First-principles data

| Formula | Case | Method | Remark | Result |
|---|---|---|---|---|
| a CuInP2S6-type monolayer of CuLaP2Se6 | in a form with the mobile ion in the middle plane, moved towards the other metal, on the polar form's lattice | DFT (PBEsol) | not checked against measurements | energy relative to the polar form 122.95 meV per 10-atom cell |
| a CuInP2S6-type monolayer of AgLaP2Se6 | in a form with no polar shift, on its own relaxed lattice | DFT (r2SCAN) | not checked against measurements | energy relative to the polar form 85.5 meV per 10-atom cell |
| 1L CuScP2Se6 (CuInP2S6 prototype) | in a form that is antipolar, with alternate rows of cells reversed, on the polar form's lattice | DFT (PBEsol) | not checked against measurements | energy relative to the polar form -60.2 meV per 10-atom cell |
| 1L CuGaP2Se6 (CuInP2S6 prototype) | in a form that is antipolar, with alternate rows of cells reversed, on the polar form's lattice | DFT-LDA | not checked against measurements | energy relative to the polar form -38.1 meV per 10-atom cell |
| 1L CuInP2Se6 (CuInP2S6 prototype) | at +2% biaxial strain, in a form with the mobile ion in the middle plane, moved towards the other metal, on the polar form's lattice | r2SCAN+rVV10 | not checked against measurements | energy relative to the polar form 114.57 meV per 10-atom cell |
| 1L CuLaP2S6 (CuInP2S6 prototype) | lowest form kept from a search in a 1×2 cell, on the polar form's lattice, space group P21 | r2SCAN+rVV10 | not checked against measurements; only roughly relaxed, and may have returned to the polar or another known form | energy relative to the polar form -157.00 meV per 10-atom cell; magnitude of the electrostatic potential step across it 0.00 V; thickness between its outer atomic planes 4.74 Å |